WGeSi (No. 8), uniaxial strain ∥ [010]: -4.5% / r²SCAN / calculated bandgap 0.00 eV
ZrGe₂SiO₈ (No. 12) / LDA / average Zr-site bond length (6 nearest neighbors) 2.054 Å
MoP (P-6m2) / PBEsol / DOS near E_F (about ±0.2 eV) 0.392 states/eV per atom / mean Fermi speed 6.198 10⁵ m/s
InGa₂P₂As (No. 44) / PET-OMat-S (machine-learned potential) / min. optical phonon freq. at Γ (imag. as negative) 64.07 cm^-1